Calculated properties

r²SCAN run on ordered Sr0.5Ca1.5RuGa (space group Cm, #8), +2.25% [010]/[100] shear strain finished: mean distance to the closest neighbouring atom = 2.766 Å, shortest bond length from Ru to its first coordination sphere = 2.436 Å, largest Ru–ligand distance in the first coordination shell = 2.453 Å
r²SCAN run on Sn2CoNiSr (space group P4/nmm, #129), (001) biaxial strain, ε∥ = +1%, ε⊥ = 0 finished: mean distance to the closest neighbouring atom = 2.729 Å, shortest bond length from Ni to its first coordination sphere = 2.585 Å, largest Ni–ligand distance in the first coordination shell = 2.585 Å